DFT results

Calculations on KCuHfS3 (space group Cmcm) with r2SCAN yield a reaction energy for loss of solid sulfur of 1.76 eV per S atom and a first-step mass loss due to S release of 4.2 %. Calculations on Na4P2S6 (space group C2/m) with r2SCAN+rVV10 yield a reaction energy for loss of solid sulfur of 1.11 eV per S atom and a first-step mass loss due to S release of 38.4 %. Calculations on AlGeS (space group R-3m) with r2SCAN (remark: the crystal is unstable) yield a reaction energy for loss of solid sulfur of 2.00 eV per S atom. With r2SCAN+rVV10, we obtain for AcTh2PS4 (space group I4/mcm) (remark: the crystal is unstable) a reaction energy for loss of solid sulfur of 0.40 eV per S atom. With r2SCAN+rVV10, we obtain for KBiP2S6 (space group P2_1) a reaction energy for loss of solid sulfur of 0.63 eV per S atom and a first-step mass loss due to S release of 11.2 %.